Task: estimate the HSE06-D3(BJ)//r²SCAN+rVV10 result for the etch step (*Si)(*SiH)2SiF + HF(g) + NH3(g) → (*Si)(*SiH)SiF2 + *SiH2 + NH3(g) (HF breaking the Si-Si chain bond, with NH3 as the proton's relay) on Si(110), with one H on each top Si atom (1.25 nm² cell) (remark: its k-points omit Γ, so the gap may be too wide).
Answer: computed electronic gap of the starting thin slab model, counting surface states 2.51 eV, energy of the highest occupied state of the initial slab, referenced to vacuum -5.69 eV, energy of the lowest unoccupied state of the initial slab, referenced to vacuum -3.18 eV, computed thin-slab E_gap incl. surface states after reaction and desorption of any volatile product 2.49 eV, E_HOMO − E_vac of the slab (after the step, any gaseous product desorbed) -5.75 eV and lowest unoccupied eigenvalue of the reacted slab, referenced to the vacuum level, with no gas-phase products present -3.26 eV

Q: What does HSE06-D3(BJ)//r²SCAN+rVV10 give for the etch step (*O)SiF3 + CHF3(g) → *OCHF2 + SiF4(g) (CHF3 breaking the last Si-O back bond; once the site has reacted with 1 HF) on α-quartz SiO2(0001) with 9.7 geminal silanols per nm² (1.44 nm² cell)?
A: The computed electronic gap of the starting thin slab model, counting surface states is 7.45 eV, the energy of the highest occupied state of the initial slab, referenced to vacuum is -9.12 eV, the energy of the lowest unoccupied state of the initial slab, referenced to vacuum is -1.67 eV, the computed thin-slab E_gap incl. surface states after reaction and desorption of any volatile product is 7.45 eV, the E_HOMO − E_vac of the slab (after the step, any gaseous product desorbed) is -8.96 eV and the lowest unoccupied eigenvalue of the reacted slab, referenced to the vacuum level, with no gas-phase products present is -1.51 eV.

Q: What does HSE06-D3(BJ)//r²SCAN+rVV10 give for the reaction SiH3(NiPr2) → SiH3* + NiPr2* (dissociative adsorption) on bare β-Si3N4(0001) (1.50 nm² cell)?
A: The computed E_gap (thin slab, incl. surface states, before reaction) is 3.77 eV, the energy of the slab's highest occupied state with respect to vacuum prior to reaction is -6.76 eV and the E_LUMO of the slab vs. vacuum (before the step) is -2.99 eV.